Q: What does r2SCAN give for the (101) surface of MgHf3N4 (C2/m)?
A: The surface energy γ is 1.57 J/m^2.

Task: estimate the DD-RSH-CAM result for SrI2-type CaCl2.
Answer: calculated difference between the lowest direct and fundamental band gaps (E_dir − Eg) in DD-RSH-CAM 0.00 eV

Q: What does r2SCAN give for zircon (O4SiZr)?
A: The area-weighted mean surface energy from the Wulff construction is 1.31 J/m^2, the proportion of the equilibrium particle surface occupied by the dominant facet type is 54 %, the equilibrium crystal shape (ECS) flatness is 1, the crystal elongation from the Wulff construction is 1.44, the Wulff shape sphericity Ψ is 0.89 and the formation energy of a 5 nm nanoparticle is -3.301 eV/atom.

Task: estimate the r2SCAN+rVV10 result for FeSn15Te16 (Fmm2).
Answer: enthalpy of formation -0.24 eV/atom

Q: What does r2SCAN+rVV10, against HSE06's band edges give for an interstitial magnesium atom in alpha-HgS?
A: The donor ionisation energy (EC − ED) is 0.64 eV and the trap depth of the deepest defect level, relative to the nearest band edge is 0.64 eV.

Task: estimate the HSE06 result for CdCu2SSnTe3 (Cm).
Answer: enthalpy of formation -0.37 eV/atom

Task: estimate the RPBE result for the (210) surface of BiPdSe (P213).
Answer: vacuum work function 4.45 eV

Q: What does RPBE give for the (001) surface of HfZr4C4 (I4/m)?
A: The DFT-RPBE adsorption energy E_ads of H is -0.93 eV.

Q: What does r2SCANh give for AsCd8Ga8P7S8 (P1)?
A: The enthalpy of formation is -0.65 eV/atom.

Q: What does r2SCAN give for Ho2NiSi3 (Fmmm)?
A: The shear modulus G is 82 GPa and the elastic modulus is 198 GPa.

Q: What does derived from r2SCAN, and from the RPA on the lowest face (on RPBE's orbitals, with r2SCAN's relaxation) give for D022 Ni3Ta (I4/mmm)?
A: The shear modulus × atomic spacing / surface energy (RPA) is 8.7.

Q: What does r2SCAN give for Bi8HfPd8Y7 (F-43m)?
A: The average volume per atom is 24.6 Å³ per atom.